DFT results

Calculations on the (101̄1) face of MgZn2-type TiZn₂ (terminated by a half-occupied layer of Zn, with 2 Zn beneath) with r2SCAN meta-GGA yield a WF of 4.26 eV.
Calculations on the (111) face of cubic SrPt₄Ag in F4̄3m (Ag-terminated, with 3 Pt beneath) with r2SCAN meta-GGA yield a WF of 4.40 eV.
Calculations on the (010) face of orthorhombic vanadium(IV) oxide in Pbca (O-terminated, with V beneath) with r2SCAN meta-GGA yield a WF of 5.66 eV. Experimentally, VO2 (P21/c) has a work function of 4.81 eV.
Calculations on the (110) surface of ZrCr2 in Cmcm (ending in Zr2Cr over 2 Cr) with r2SCAN meta-GGA yield a WF of 3.77 eV.
With r2SCAN meta-GGA, we obtain for the (100) face of tetragonal LaInO in P4/nmm (terminated by a half-occupied layer of LaInO, with LaInO beneath) a WF of 2.66 eV.
With r2SCAN+U, we obtain for the (100) face of cubic CaCu₃Co₄O₁₂ in Im3̄ (CaCu₃O₄-terminated, with 2 O beneath) a WF of 4.77 eV.
Calculations on the (101) face of tetragonal NiZn₄ in I4/m (Zn-terminated, with Zn and Ni beneath) with r2SCAN meta-GGA yield a WF of 4.27 eV.
Calculations on the (010) face of orthorhombic Mg₅Pd₆Si in Cmmm (terminated by 2 Mg, with 2 Pd beneath) with r2SCAN meta-GGA yield a WF of 4.12 eV.
Calculations on the (0001) face of rhombohedral Hf₃TiN₄ in R3̄m (terminated by a half-occupied layer of Ti, with N beneath) with r2SCAN meta-GGA yield a WF of 3.70 eV.
With r2SCAN meta-GGA, we obtain for the (001) surface of Mo2SbS2 in P21/m (ending in S over Sb) a WF of 5.15 eV.
Calculations on the (101̄0) face of hexagonal SrAgGa in P6̄m2 (Ag-terminated, with Ga beneath) with r2SCAN meta-GGA yield a WF of 3.97 eV.
With r2SCAN meta-GGA, we obtain for the (100) face of spinel CuTi₂S₄ (terminated by a half-occupied layer of Cu, with Ti₂S₄ beneath) a WF of 4.93 eV.
With r2SCAN meta-GGA, we obtain for the (110) face of FeSi-type ZrSb (Sb-terminated, with ZrSb beneath) a WF of 4.49 eV.
Calculations on the (110) face of tetragonal ErMn₄Al₈ in I4/mmm (terminated by 2 Mn, with 2 Al beneath) with r2SCAN meta-GGA yield a WF of 4.31 eV.
Calculations on the (100) surface of CaIrZn3 in P4/nmm (ending in CaIrZn over 2 Zn) with r2SCAN meta-GGA yield a WF of 3.69 eV.
With r2SCAN+rVV10, we obtain for the (0001) face of hexagonal Gd₆FeBi₂ in P6̄2m (Gd₃Fe-terminated, with Gd₃Bi₂ beneath) a WF of 3.12 eV.
With r2SCAN meta-GGA, we obtain for the (100) face of tetragonal Fe₆SnSi in P4/mmm (Fe₃Sn-terminated, with Fe₃Si beneath) a WF of 4.42 eV.
With r2SCAN meta-GGA, we obtain for the (111) face of C15 ZrW₂ (Zr-terminated, with 3 W beneath) a WF of 2.77 eV.
Calculations on the (10-1) surface of Ca2PdCu in P21/m (ending in Cu over Ca) with r2SCAN meta-GGA yield a WF of 3.17 eV.
With r2SCAN meta-GGA, we obtain for the (010) face of orthorhombic TiCuB in Cmcm (Cu-terminated, with Cu beneath) a WF of 3.83 eV.
With r2SCAN meta-GGA, we obtain for the (110) face of tetragonal Ba₃Bi₂O₇ in I4/mmm (terminated by a half-occupied layer of O, with Ba₃Bi₂O₃ beneath) a WF of 4.44 eV.
Calculations on the (101̄1) face of delafossite EuCuO₂ (terminated by a half-occupied layer of Eu, with O beneath) with r2SCAN meta-GGA yield a WF of 2.25 eV.
With r2SCAN+rVV10, we obtain for the (001) surface of HgIn4Te3 in Pmn21 (ending in HgTe3 over 3 In) a WF of 5.05 eV.
Calculations on the (211) face of cubic UCo in I2₁3 (UCo-terminated, with UCo and Co beneath) with r2SCAN meta-GGA yield a WF of 3.62 eV.